SrCa4Au5 (P4/mmm)
functional: DFT (r2SCAN)
Bader volume averaged over Sr sites: 19.1 Å3
Bader volume averaged over Ca sites: 13.8 Å3
Bader volume averaged over Au sites: 33.6 Å3

Se5Sn5Te (C2/m)
functional: r²SCAN+rVV10
Bader volume averaged over Sn sites: 22.4 Å3
Bader volume averaged over Te sites: 32.8 Å3
Bader volume averaged over Se sites: 32.8 Å3

GePt2Sc (P6_3/mmc)
functional: DFT (r2SCAN)
Bader volume averaged over Sc sites: 10.3 Å3
Bader volume averaged over Pt sites: 21.5 Å3
Bader volume averaged over Ge sites: 14.8 Å3

Ga2Mn4Zn5 (P2/m)
functional: DFT (r2SCAN)
Bader volume averaged over Mn sites: 13.2 Å3
Bader volume averaged over Zn sites: 15.3 Å3
Bader volume averaged over Ga sites: 15.9 Å3